Compound  Space group  Case  Method  Result  experiment
Fe₂PtAl  P4/mmm  -  r2SCAN + spin-orbit coupling  orbital moment per Fe atom (M ∥ c) 0.061 Bohr magnetons; orbital moment per Pt atom (M ∥ c) 0.022 Bohr magnetons; orbital moment per Al atom (M ∥ c) -0.001 Bohr magnetons; orbital magnetic moment of iron with spins along [110] 0.069 Bohr magnetons; orbital magnetic moment of aluminum with spins along [110] -0.002 Bohr magnetons  -
La2Os2Cl  P63/mmc  -  r2SCAN+rVV10  electric field gradient Vzz at Os 8.91 ×10²¹ V/m²; electric field gradient asymmetry η at the osmium nucleus 0.00  -
barium hexafluorosilicate (BaSiF₆)  R3̄m  chromium on the silicon site, in the growth environment that most promotes this defect  r2SCAN with HSE06 band edges  charge-state 0 formation energy (EF at the VB maximum) 0.04 eV  -
VOCl  Pmmn  -  r2SCAN0  formation energy -2.65 eV per atom  formation enthalpy -607 kJ/mol, or -2.097 eV/atom (298.15 K)